Computed values

Ge [No. 227], Ge interstitial at the perfect screw dislocation, Burgers vector 1/2⟨110⟩, line along ⟨110⟩, core structure: glide set, reconstructed with a double period, one defect per 16.1 Å of line / DFT (r2SCAN) (remark: this method missed its lab check in Si; the clean core has a lower form) / binding energy to the dislocation (positive = attractive) at a Fermi level 0.05 eV above the VBM 2.33 eV / binding energy to the dislocation (positive = attractive) at a Fermi level 0.15 eV above the VBM 2.53 eV
the transition state of the gas-phase protolysis SiH2(N(CH3)2)(OH) + H2O → SiH(N(CH3)2)(OH)2 + H2, singlet path / ωB97X-D3(BJ) / unsigned imaginary frequency νi 1136 cm⁻¹ / Si–H bond length (additional bond between the reactants) 1.89 Å / Si–H Mayer BO (additional inter-reactant bond) 0.15 / sum of Hirshfeld charges on the atoms of the first reactant -0.10 e
ordered In₀.₂₅Al₀.₇₅As [No. 215], Siᵢ, ordered phase of the alloy / r2SCAN with HSE06 band edges (remark: a lower state may be missing; the guest may have taken a host atom's site; a further charge may be stable) / highest stable charge q 4 e
MgZnO2 (Pmc21) with Sn on 12.5% of the Mg sites (2.6×10²¹ cm⁻³), ordered alloy, periodic array of neutral dopants, at the undoped r2SCAN lattice, no spin-orbit coupling / LAK on r2SCAN geometries (remark: not checked against measurements; the host is distorted throughout the cell) / energy shift upon doping of the lowest component of the split valence band maximum -0.266 eV / spectral weight in the lowest-energy level arising from valence band edge splitting 39 % / energy shift upon doping of the second-lowest component of the split valence band maximum 0.119 eV / spectral weight of the second-lowest VBM-derived level 42 %